B2 WMo(110) surface, 8.9 Å thick layer by GGA-PBEsol → surface energy 3.4 J/m2
MnNiAl(11-20) surface in P6₃/mmc, 4.1 Å thick layer by SevenNet-l3i5 (machine-learned potential) → surface energy 1.8 J/m2
Sb2Te3 in Immm, (010) surface, 9.4 Å film by GGA-PBEsol → surface energy 0.3 J/m2
In₂GaAs₂Sb(010) surface in Imm2, 19.6 Å thick layer by SevenNet-0 (machine-learned potential) → surface energy 0.5 J/m2
PtNiGe₂(010) surface in Pmc2₁, 11.9 Å thick layer by GGA-PBE (remark: doubtful: it includes the strain energy of another functional's geometry) → surface energy 1.6 J/m2
Ni₉Al₂Ge(0001) surface in P-3m1, 12.2 Å thick layer by r²SCAN (remark: doubtful: it includes the strain energy of another functional's geometry) → surface energy 2.2 J/m2
HfSiO(100) surface in P4/nmm, 6.5 Å thick layer by MACE-MPA-0 (machine-learned potential) → surface energy 1.1 J/m2
C₇Si(11-20) surface in P3m1, 6.6 Å thick layer by non-SCC DFTB+LJ (tight binding) → surface energy 1.9 J/m2